First-principles data

| Formula | Symmetry | Case | Functional | Remark | Reduction of the lattice thermal conductivity at 300 K [%] | Added thermal resistivity at 300 K [m K/kW] |
|---|---|---|---|---|---|---|
| 4H-SiC | P6$_3$mc, no. 186 | W$_\text{i}$, 4H polytype, neutral charge state, defect concentration 1 × 10²⁰ cm⁻³, directionally averaged | PBEsol (partly with r2SCAN force constants) + T-matrix and Boltzmann transport | the same calculation in r2SCAN missed its lab check; from a small supercell, whose images affect the defect strongly; the force constants are rough | 77 | 8.0 |